According to r2SCAN meta-GGA, Nb14S5 (Pnma, #62) has a magnetization M of 0.00 Bohr magnetons per atom.

According to r2SCAN meta-GGA, the (10-12) facet of AlPtTi (P6_3/mmc, #194) has a work function of 4.35 eV.

When GaS (P63/mmc) is measured, the density is 3.86 g/cm³ (298 K). According to r2SCAN+rVV10, gallium(II) sulfide (R-3m, #166) has a crystal density of 3.91 g/cm^3, a decomposition energy (negative if stable) of 6 meV/atom and a cohesion energy of 3.82 eV per atom.

According to r2SCAN meta-GGA, Cu2MgIn2S5 (Cm) has an E_f of -0.82 eV per atom.

According to PBEsol+DMFT at 600 K with a fixed double counting, paramagnetic, NiMn2 (Pnma, #62) has a DMFT-calculated electronic gap of the paramagnet of 0.0 eV, a largest single-axis instantaneous local moment from dynamical mean-field theory of 3.68 Bohr magnetons and a long-time μ_loc (DMFT) of 3.52 Bohr magnetons.

According to r2SCAN meta-GGA, the (110) facet of Ga2CoHf (I4mm, #107) (spin polarisation off) has a specific surface energy of 1.82 J/m².

According to r2SCAN meta-GGA, the (311) surface of spinel ZnGa2O4 (Fd-3m) (remark: may be polar) has a specific surface energy of 1.56 J/m².

According to r2SCAN meta-GGA, Ga2Cu2Se3S (C2, #5) has an E_f of -0.60 eV per atom.

According to r2SCAN meta-GGA, NaBC (P6_3/mmc, #194) has a modulus of rigidity (G) of 119 GPa and an E of 280 GPa.

At the DFT (PBEsol) level, Th3B2C3 (P2/m) shows a volume per atom of 15.4 Å³ per atom.

At the r2SCAN meta-GGA level, Ir7Fe (Fm-3m, #225) shows a magnetization M of 0.00 Bohr magnetons per atom.

At the r2SCAN meta-GGA level, TaGe (Pnma, #62) shows a modulus of rigidity (G) of 54 GPa and an E of 147 GPa.

At the HSE06, with r2SCAN's spin-orbit correction level, Be2Ge2As3P (C2, #5) shows a computed energy gap of the cell's light-absorbing material of 1.25 eV.

Experiment gives AgInTe2 (I-42d) a smallest direct gap of 1.12 eV (300 K, absorption). At the QSGW level, chalcopyrite silver indium telluride shows a minimum direct band gap (QSGW) of 1.33 eV.

In the lab, Be17Zr2 (R-3m) shows a Young's modulus of 310 GPa (266 K). At the r2SCAN meta-GGA level, Be17Zr2 (R-3m, #166) shows a modulus of rigidity (G) of 151 GPa and an E of 327 GPa.

At the the RPA on the rivals' mixture (on r2SCAN's orbitals) level, RuCa2H6 (Fm-3m, #225) shows an energy relative to the competing phase assemblage in the random-phase approximation of -202 meV/atom.

According to r2SCAN meta-GGA, MoHf4C4 (I4/m, #87) has a bulk elastic modulus of 220 GPa.

At the derived from the RPA on the spins' coupling (on r2SCAN+U's orbitals) level, Mn2FeCr3O8 (R-3m) shows an E_FM − E_AFM for the lowest antiparallel configuration (RPA) of 62 meV per magnetic atom.

According to r2SCAN meta-GGA, GaFeBi2O6 (R3, #146) has a modulus of rigidity (G) of 35 GPa and an E of 94 GPa.

According to r2SCAN meta-GGA, zirconium nitride fluoride (P2_1/c, #14) has a modulus of rigidity (G) of 66 GPa and an E of 173 GPa.

At the HSE06 hybrid DFT level, TiNi4GeO8 (R3m, #160) shows a computed electronic band gap of 2.98 eV.

According to r2SCAN meta-GGA, the (110) facet of L21 GaTaCo2 has a specific surface energy of 2.59 J/m².

According to r2SCAN+rVV10, PN5S3F2 (R3m, #160) has an E_f of -0.22 eV per atom.

At the r2SCAN meta-GGA level, the (101) facet of CuFe2Ge2 (Pmma, #51) shows a specific surface energy of 1.52 J/m².

According to r2SCAN+rVV10, CaBi2O4 (C2/m) has a volume per atom of 16.9 Å³ per atom.

At the r2SCAN+DMFT at 600 K with a fixed double counting level, FeRe3 (Pm-3m, #221) shows a magnetic-ion contribution to the states at the poorer edge of the DMFT gap (0 if there is no gap or a wide band sets it) of 0.00 %.

According to DFT (PBEsol), Sc4AsS3 (I4/mmm, #139) has a crystal density of 4.10 g/cm^3, a decomposition energy (negative if stable) of 13 meV/atom and a density of states at the Fermi level of 0.44 per eV per atom.

According to r2SCAN meta-GGA, the (01-11) surface of Sr2SF2 (P-3m1) has a valence band maximum below the vacuum level of 4.79 eV.

At the r2SCAN meta-GGA level, HfPbS3 (Pnma, #62) shows a bulk elastic modulus of 32 GPa.

According to r2SCAN meta-GGA, anti-K2NiF4-type Ca4Sb2O has a bulk elastic modulus of 54 GPa.

At the r2SCAN meta-GGA level, Zr5CrSb2 (I4/mcm) shows a bulk elastic modulus of 110 GPa.

According to r2SCAN meta-GGA, MoTiN2 (P-6m2, #187) (remark: the magnetic order is undecided) has a largest local moment of 0.16 Bohr magnetons, a μ_0M_s of 0.10 T, an absolute spin polarisation at the Fermi level of 24 % and a lowest energy among non-FM spin configurations, referenced to FM of 0.2 meV per magnetic atom.